Simulation summary

Q: What does SevenNet-l3i5 (machine-learned potential) give for BaOs<sub>2</sub>O<sub>6</sub> (barium osmium oxide) (space group P-31m)?
A: The incompressibility is 83 GPa.

Task: estimate the PET-OMat-S (machine-learned potential) result for Ti<sub>4</sub>PtLi intermetallic (space group P4/mmm).
Answer: incompressibility 64 GPa

Q: What does PET-OMat-S (machine-learned potential) give for TiNbSi<sub>2</sub>As<sub>2</sub> (space group P4mm)?
A: The incompressibility is 136 GPa.

Q: What does PET-OMat-S (machine-learned potential) give for TaNbV4 (space group F-43m)?
A: The incompressibility is 176 GPa.